Calculated properties

Tl3MoBr5 (C2/m) was studied in r2SCAN+U, where its heat of formation equals -0.87 eV per atom. BaSiB$_2$Te$_6$ (P1, #1) was studied in HSEsol, where its heat of formation equals -0.34 eV per atom. Within HSE06, HgGa$_4$Sb$_4$Se (R3m, #160) is found to have a heat of formation of -0.28 eV per atom. Within r2SCAN+U, Rb3Co2O5 (Pm) is found to have a heat of formation of -1.37 eV per atom. CdZnSe$_2$ (I$\bar{4}$2d, #122) was studied in r2SCAN+rVV10, where its heat of formation equals -0.77 eV per atom. Within r2SCANh, LiSrSb (Pnma, #62) is found to have a heat of formation of -1.17 eV per atom. CaSiH$_6$ (R$\bar{3}$, #148) was studied in PBE, where its heat of formation equals -0.17 eV per atom. Within PBE, Sc$_2$NiGe (Amm2, #38) is found to have a heat of formation of -0.69 eV per atom. Pb$_2$MgWO$_6$ (Cm, #8) was studied in r2SCAN+rVV10, where its heat of formation equals -2.11 eV per atom. Within r2SCAN, CaLaV2O6 (R32) is found to have a heat of formation of -3.17 eV per atom. Within r2SCAN+U, LiFe3V2O8 (C2/m) is found to have a heat of formation of -2.08 eV per atom. Sr$_3$Fe$_2$O$_5$(OH)$_2$·2H$_2$O (C2, #5) was studied in r2SCAN+rVV10, where its heat of formation equals -1.90 eV per atom.